{"formula": "wurtzite AlN", "sg": "P63mc", "case": "B on Al's site next to Mg on Al's site, charge 0, Cs symmetry, atom: the defect's B, with 3 N as neighbours", "xc": "DFT-r2SCAN", "highest local vibrational mode (LVM) frequency with only this atom allowed to move [cm^-1]": 894, "Einstein wavenumber along the intermediate principal axis (all other atoms fixed) [cm^-1]": 781, "ν̃_E (softest axis, all other atoms fixed) [cm^-1]": 650}